| compound | space group | method | result |
|---|---|---|---|
| La3Pd8Ag | R3m, rhombohedral | r²SCAN | states at the Fermi level per eV per atom of its element (La 5d) 0.45; states at the Fermi level per eV per atom of its element (La 4f) 0.039; states at the Fermi level per eV per atom of its element (Pd 4d) 0.14; states at the Fermi level per eV per atom of its element (Ag 4d) 0.017 |
| Sr3Ga2GeSi | Imm2, orthorhombic | r²SCAN | elastic constant (C44) 29.2 GPa; elastic constant (C55) 32.2 GPa; elastic constant (C66) 39.0 GPa |
| Mg7SiN6 | Ibam, orthorhombic | r²SCAN | mean Bader charge (Mg) 1.68 e; mean Bader charge (Si) 3.13 e; mean Bader charge (N) -2.49 e |
| Sc7As3 | P63mc, hexagonal | r²SCAN | nearest neighbours (Sc–As) 2.70 Å |